Computed values

r²SCAN+rVV10 run on RbK3Se2Br6Cl6 (space group R3m) (remark: doubtful: it includes the strain energy of another functional's geometry) finished: enthalpy of mixing ΔH_mix from the R-3m end members K2SeBr3Cl3 and Rb2SeBr3Cl3 = 0.367 meV/atom
r²SCAN+D3(BJ) run on RbKSeBr3Cl3 (space group R3m) (remark: doubtful: the cell and its end members may not have kept one structure) finished: enthalpy of mixing ΔH_mix from the R-3m end members K2SeBr3Cl3 and Rb2SeBr3Cl3 = 0.750 meV/atom